PBE0-D3(BJ)//ωB97X-D3(BJ) run on reaction WSCl(g) + e⁻ → WCl⁺(g) + S(g) + 2e⁻ (remark: not checked against measurements) finished: thermochemical threshold energy at 0 K = 13.45 eV
B2GP-PLYP-D3(BJ)//ωB97X-D3(BJ) run on the gas-phase dissociative electron attachment e⁻ + SbH2(iPr) → SbH2⁻ + iPr (remark: not checked against measurements) finished: thermochemical threshold energy at 0 K = 0.84 eV
r2SCAN-D4//ωB97X-D3(BJ) run on the gas-phase dissociative ionization e⁻ + IrI(CO)2 → IrI(CO) + CO⁺ + 2 e⁻ (remark: not checked against measurements; includes a large, rough spin-orbit shift; a ground state's spin is unsure) finished: thermochemical threshold energy at 0 K = 16.68 eV
r2SCAN-D4//ωB97X-D3(BJ) run on gas-phase dissociative ionization e⁻ + ZnMe(OSiH3) → ZnMe + SiH3O⁺ (rearranged) + 2 e⁻ (remark: not checked against measurements) finished: thermochemical threshold energy at 0 K = 10.89 eV
ωB97M-V//ωB97X-D3(BJ) run on gas-phase ion-pair formation e⁻ + InMe2(SiH3) → InMe(SiH3)⁺ + CH3⁻ + e⁻ (remark: not checked against measurements) finished: thermochemical threshold energy at 0 K = 8.53 eV
CCSD(T)//ωB97X-D3(BJ) run on the gas-phase ion-pair formation e⁻ + MoO(OEt) → Mo(OEt)⁺ + O⁻ + e⁻ (remark: not checked against measurements; some of this molecule's thresholds have a large triples correction) finished: thermochemical threshold energy at 0 K = 12.50 eV
r2SCAN-D4//ωB97X-D3(BJ) run on H⁻ + Fe(CO)4⁺ ion-pair channel of gas-phase FeH(CO)4 under electron impact (remark: not checked against measurements; a ground state's spin is unsure) finished: thermochemical threshold energy at 0 K = 9.65 eV
B2GP-PLYP-D3(BJ)//ωB97X-D3(BJ) run on gas-phase ion-pair formation e⁻ + Zr(NMe2)3 → Zr(NMe2)2⁺ + NMe2⁻ + e⁻ (remark: not checked against measurements) finished: thermochemical threshold energy at 0 K = 8.88 eV
PBE0-D3(BJ)//ωB97X-D3(BJ) run on gas-phase dissociative electron attachment e⁻ + GaCl2(OSiMe3) → GaCl2 + OSiMe3⁻ (remark: not checked against measurements) finished: thermochemical threshold energy at 0 K = 1.51 eV
PBE0-D3(BJ)//ωB97X-D3(BJ) run on dissociative attachment of a free electron to Re(O)H (gas phase, products ReH⁻ and O) (remark: not checked against measurements; includes a large, rough spin-orbit shift; a ground state's spin is unsure) finished: thermochemical threshold energy at 0 K = 5.52 eV
CCSD(T)//ωB97X-D3(BJ) run on the gas-phase dissociative electron attachment e⁻ + TaO2Cl → TaOCl + O⁻ (remark: not checked against measurements; a ground state's spin is unsure; lacks the spin-orbit correction) finished: thermochemical threshold energy at 0 K = 5.61 eV
r2SCAN-D4//ωB97X-D3(BJ) run on loss of Cl⁻ from HfCl4(PH3) on gas-phase electron attachment to leave neutral HfCl3(PH3) (remark: not checked against measurements) finished: thermochemical threshold energy at 0 K = 1.49 eV
ωB97M-V//ωB97X-D3(BJ) run on reaction SOF4(g) + e⁻ → SF4⁺(g) + O(g) + 2e⁻ (remark: not checked against measurements) finished: thermochemical threshold energy at 0 K = 15.32 eV
B2GP-PLYP-D3(BJ)//ωB97X-D3(BJ) run on gas-phase dissociative electron attachment e⁻ + Si(CH2tBu)Cl3 → SiCl3⁻ + CH2tBu (remark: not checked against measurements) finished: thermochemical threshold energy at 0 K = 0.96 eV
ωB97M-V//ωB97X-D3(BJ) run on gas-phase ion-pair formation e⁻ + (SiMeCl2)2 → SiMeCl2⁺ + SiMeCl2⁻ + e⁻, parent molecule: 1,1,2,2-tetrachloro-1,2-dimethyldisilane (remark: not checked against measurements) finished: thermochemical threshold energy at 0 K = 8.29 eV
r2SCAN-D4//ωB97X-D3(BJ) run on the gas-phase dissociative electron attachment e⁻ + Si(O)H → SiH + O⁻ (remark: not checked against measurements) finished: thermochemical threshold energy at 0 K = 4.74 eV
PBE0-D3(BJ)//ωB97X-D3(BJ) run on loss of F⁻ from HfF(OH)3 on gas-phase electron attachment to leave neutral Hf(OH)3 (remark: not checked against measurements) finished: thermochemical threshold energy at 0 K = 3.54 eV
ωB97M-V//ωB97X-D3(BJ) run on gas-phase reaction e + MoHF5 → MoHF4 + F⁺ + 2e (remark: not checked against measurements) finished: thermochemical threshold energy at 0 K = 20.70 eV
PBE0-D3(BJ)//ωB97X-D3(BJ) run on gas-phase reaction e + RuOI2 → RuOI + I⁺ + 2e (remark: not checked against measurements; includes a large, rough spin-orbit shift; a ground state's spin is unsure) finished: thermochemical threshold energy at 0 K = 12.78 eV
PBE0-D3(BJ)//ωB97X-D3(BJ) run on gas-phase reaction e + HfCl3Br → HfCl3 + Br⁺ + 2e (remark: not checked against measurements) finished: thermochemical threshold energy at 0 K = 16.26 eV
r2SCAN-D4//ωB97X-D3(BJ) run on reaction CdI2(g) + e⁻ → CdI⁺(g) + I(g) + 2e⁻ (remark: not checked against measurements) finished: thermochemical threshold energy at 0 K = 11.07 eV
PBE0-D3(BJ)//ωB97X-D3(BJ) run on gas-phase dissociative electron attachment e⁻ + cyclohexene → C6H9 (SMILES [CH]1C=CCCC1) + H⁻ (remark: not checked against measurements) finished: thermochemical threshold energy at 0 K = 2.76 eV
r2SCAN-D4//ωB97X-D3(BJ) run on the gas-phase dissociative electron attachment e⁻ + CoOF → CoO + F⁻ (remark: not checked against measurements) finished: thermochemical threshold energy at 0 K = 1.92 eV
r2SCAN-D4//ωB97X-D3(BJ) run on polar dissociation of an isolated Rh(SiH3)(CO) molecule to Rh(CO)⁺ and SiH3⁻ by electron impact (remark: not checked against measurements) finished: thermochemical threshold energy at 0 K = 9.65 eV
r2SCAN-D4//ωB97X-D3(BJ) run on the gas-phase dissociative ionization e⁻ + Cu(acac)(NH3) → Cu(acac) + NH3⁺ + 2 e⁻, acac: acetylacetonato (remark: not checked against measurements) finished: thermochemical threshold energy at 0 K = 11.25 eV
CCSD(T)//ωB97X-D3(BJ) run on O⁻ + Nb(NH2)2⁺ ion-pair channel of gas-phase NbO(NH2)2 under electron impact (remark: not checked against measurements; some of this molecule's thresholds have a large triples correction) finished: thermochemical threshold energy at 0 K = 12.96 eV
CCSD(T)//ωB97X-D3(BJ) run on loss of O⁻ from MoO2HCl on gas-phase electron attachment to leave neutral Mo(O)HCl (remark: not checked against measurements; some of this molecule's thresholds have a large triples correction) finished: thermochemical threshold energy at 0 K = 5.01 eV
B2GP-PLYP-D3(BJ)//ωB97X-D3(BJ) run on gas-phase dissociative ionization e⁻ + GeMe2(OMe) → GeMe2 + OCH3⁺ (rearranged) + 2 e⁻ (remark: not checked against measurements; a structure keeps a stray imaginary mode) finished: thermochemical threshold energy at 0 K = 9.90 eV
ωB97M-V//ωB97X-D3(BJ) run on reaction ScH2(OH)(g) + e⁻ → ScH(OH)⁺(g) + H(g) + 2e⁻ (remark: not checked against measurements) finished: thermochemical threshold energy at 0 K = 9.36 eV
B2GP-PLYP-D3(BJ)//ωB97X-D3(BJ) run on ion-pair production in the gas phase (e + MoCl(CO)2 → CO⁺ + MoCl(CO)⁻ + e) (remark: not checked against measurements; a ground state's spin is unsure) finished: thermochemical threshold energy at 0 K = 14.16 eV
r2SCAN-D4//ωB97X-D3(BJ) run on gas-phase ion-pair formation e⁻ + AcOEt → OAc⁻ + C2H5⁺ + e⁻, parent molecule: ethyl acetate (remark: not checked against measurements) finished: thermochemical threshold energy at 0 K = 8.67 eV
ωB97M-V//ωB97X-D3(BJ) run on the gas-phase ion-pair formation e⁻ + Ti(MeCp)Cl3 → TiCl3⁻ + MeCp⁺ + e⁻ (remark: not checked against measurements; a ground state's spin is unsure) finished: thermochemical threshold energy at 0 K = 8.80 eV